We ran r2SCAN meta-GGA on intermetallic Ba$_{2}$ZnAl$_{7}$ in P$\bar{4}$m2 and found that its computed energy gap is 0.0 eV. When Ni2PtF8 in C2/m is calculated with HSE06 hybrid DFT, the computed energy gap is 4.2 eV.